We ran binary-encounter-Bethe (BEB) theory on Hartree-Fock orbitals with an ωB97M-V threshold on gaseous MoO2Cl2(thf) (name: dichlorodioxo(tetrahydrofuran)molybdenum) (remark: not checked against measurements) and found that its electron-impact total ionization cross section (TICS) at 100 eV is 22.1 Å², its electron-impact total ionization cross section (TICS) at 200 eV is 18.3 Å², its electron-impact total ionization cross section (TICS) at 500 eV is 11.0 Å² and its electron-impact total ionization cross section (TICS) at 1000 eV is 6.77 Å².
We ran binary-encounter-Bethe (BEB) theory on G0W0 levels//ωB97X-D3(BJ) on gaseous SnCl3(OSiMe3) (name: trichloro(trimethylsiloxo)tin) (remark: not checked against measurements) and found that its electron-impact total ionization cross section (TICS) at 100 eV is 26.2 Å², its electron-impact total ionization cross section (TICS) at 200 eV is 20.4 Å², its electron-impact total ionization cross section (TICS) at 500 eV is 11.7 Å² and its electron-impact total ionization cross section (TICS) at 1000 eV is 7.06 Å².
We ran binary-encounter-Bethe (BEB) theory on G0W0 levels//ωB97X-D3(BJ) on gaseous SnBr4 (name: tin tetrabromide) (remark: not checked against measurements) and found that its electron-impact total ionization cross section (TICS) at 100 eV is 18.5 Å², its electron-impact total ionization cross section (TICS) at 200 eV is 13.7 Å², its electron-impact total ionization cross section (TICS) at 500 eV is 7.58 Å² and its electron-impact total ionization cross section (TICS) at 1000 eV is 4.48 Å².
We ran binary-encounter-Bethe (BEB) theory on G0W0 levels//ωB97X-D3(BJ) on gaseous SiMe3(CH2tBu) (name: trimethyl(neopentyl)silane) (remark: not checked against measurements) and found that its electron-impact total ionization cross section (TICS) at 100 eV is 27.0 Å², its electron-impact total ionization cross section (TICS) at 200 eV is 21.0 Å², its electron-impact total ionization cross section (TICS) at 500 eV is 12.1 Å² and its electron-impact total ionization cross section (TICS) at 1000 eV is 7.26 Å².